Calculated properties

When wurtzite Ga0.75Sc0.25N containing 8.33 at.% indium relative to total cations (zero stress, single Ga32Sc12In4N48 SQS, monodomain state) is calculated with GGA-PBEsol (remark: the same calculation in r2SCAN+rVV10 missed its lab check), the piezoelectric constant d33 is 9.7 pm/V, the piezoelectric constant d31 is -4.0 pm/V, the piezoelectric constant d15 is -3.9 pm/V and the piezoelectric constant d33,f of a clamped film (along c) is 6.04 pm/V.
When wurtzite Al0.75Sc0.25N co-doped with Be on 4.17% of cation sites and O on 4.17% of anion sites (σ = 0, single SQS configuration, Al34Sc12Be2N46O2) is calculated with GGA-PBEsol, the longitudinal sound speed along c at open circuit is 8.98 km/s.
We ran ωB97X-D3(BJ) on gaseous TeMe⁺ (triplet, cation of: methyltellurium) and found that its Hirshfeld charge on the Te atom is 0.81 e, its Hirshfeld charge on the methyl ligand is 0.19 e, its Hirshfeld spin population on the Te atom is 1.88 and its Hirshfeld spin population on the methyl ligand is 0.12.
When the etch step (*O)2SiF2 + HF(g) → (*O)SiF3 + *OH (HF breaking the Si-O back bond) on amorphous SiO2 surface bearing 4.1 OH per square nanometre (four-coordinate silicon site, initial bond distances 1.58 and 1.58 Å to fluorine, 1.59 and 1.61 Å to oxygen, 1.45 nm² cell) is calculated with transition-state theory on HSE06-D3(BJ)//r2SCAN+rVV10 (remark: r2SCAN+rVV10 missed its lab check on barriers; one patch of a glass that a learned potential made; one site of one small amorphous model; the surface is metastable, as it has a lower form), the log10 of the rate of crossing the barrier in s⁻¹ (from the gas at 1 Torr, per free site, 25 °C) is -6.7, the log10 of the rate of crossing the barrier in s⁻¹ (from the gas at 1 Torr, per free site, 250 °C) is -2.8, the log10 of the rate of crossing the barrier in s⁻¹ (from the gas at 1 Torr, per free site, 600 °C) is -0.7, the log10 of the rate constant of crossing the barrier in s⁻¹ (from the adsorbed state, 25 °C) is 0.0 and the log10 of the rate constant of crossing the barrier in s⁻¹ (from the adsorbed state, 250 °C) is 5.4.
We ran r2SCAN + Landauer transport on tungsten substituted for nickel at the (110) twin boundary in MnP-structured NiSi (2.94 solutes per nm² of boundary) (remark: this method missed its lab check on pure metals' clean boundaries; may not be converged) and found that its specific resistance added to the clean boundary's is 0.71 fΩ m², its specific resistance is 1.88 fΩ m², its mean electron reflection probability is 53.2 % and its Landauer conductance per area is 0.2831 ×10¹⁵ S/m².
We ran r2SCAN ΔSCF on r2SCAN+rVV10 geometries on a C atom (bonded to 3 H and F) of intact adsorbed CH3F on amorphous Al2O3 with 7.2 OH per nm² (coverage 0.90 per nm²) (remark: not checked against measurements; one small patch, and a learned potential made the glass; the surface is metastable, as it has a lower form; less sure, as electrons probably drifted into a level that the hole pulls down) and found that its core-level C 1s binding-energy shift (relative to C bonded to 3 H and F in gaseous CH3F) is -0.34 eV and its final-state (screening) part of the C 1s shift (relative to C bonded to 3 H and F in gaseous CH3F) is -1.16 eV.
We ran HISS on interstitial F in wurtzite GaN [P63mc] (net spin 0 μB at charge +1 and 1 μB at charge 0) (remark: a lower electronic state was found; one charge is never the lowest (negative U); from an extrapolated curve; such values missed their lab check) and found that its relaxation energy (charge 0, from the geometry of charge +1) is 4.48 eV.
We ran r2SCAN+rVV10 on cerium-doped ZrO2 in the polar Pca2_1 phase, Ce on 6.25% of cation sites ((001) film, -3% biaxial strain, one Zr30Ce2O64 SQS, lowest-barrier unconstrained switching path found, 32 f.u.) and found that its volume per cation site (at the transition state) is 33.02 Å³ and its theoretical band gap (at the transition state) is 2.5 eV.
When the reaction Ta(NH3)F4* → Ta(NH2)F4* + H* on N-terminated ε-TaN(10-11) is calculated with harmonic transition-state theory on RPBE//rev-vdW-DF2, the log10 of the forward rate constant in s⁻¹ (200 °C) is 0.1, the log10 of the forward rate constant in s⁻¹ (300 °C) is 2.2, the log10 of the forward rate constant in s⁻¹ (400 °C) is 3.7 and the log10 of the backward rate constant in s⁻¹ (300 °C, per site at unit coverages) is -6.3.
We ran harmonic transition-state theory on optB88-vdW//rev-vdW-DF2 on the bond scission of adsorbed HN(CH3)2 that gives N(CH3)2* and H* on molybdenum (321) (remark: the same calculation in rev-vdW-DF2 missed its lab check on barriers) and found that its log10 of the forward rate constant in s⁻¹ (200 °C) is 7.1, its log10 of the forward rate constant in s⁻¹ (300 °C) is 8.1, its log10 of the forward rate constant in s⁻¹ (400 °C) is 8.8, its log10 of the backward rate constant in s⁻¹ (300 °C, per site at unit coverages) is -3.5 and its log10 of the reaction probability per collision from the gas (300 °C) is 0.0.
When a Zn atom (bonded to 4 O at 1.87 to 2.06 Å) in amorphous 1:3:2 indium-gallium-zinc oxide (sample 3, generated by quenching, no defect introduced) is calculated with HSE06 on r2SCAN geometries (remark: such values missed their lab check; a learned potential made the glass), the quadrupole coupling C_Q of ⁶⁷Zn is 27.0 MHz.
When the aqueous cleavage of the Sc-O bond of Sc(OH)F(H2O)-OSc(OH)2(H2O) (a cluster model of Sc2O3) by water (3 further explicit waters, in pure water, hydrolysis) is calculated with ωB97M-V/C-PCM//B3LYP-D4 (remark: this method missed its lab check; the change with temperature is unreliable; the metal has fewer neighbors than in many solids, so may react far more easily than its film; the metal may hold too few waters; ωB97M-V's barriers on metals are below measured ones; forms with a further bridge, which can be much lower, were left out), the log10 of the Eyring rate per bond in s⁻¹ (80 °C, in pure water) is 4.6 and the log10 of the Eyring rate per bond in s⁻¹ (160 °C, in pure water) is 6.1.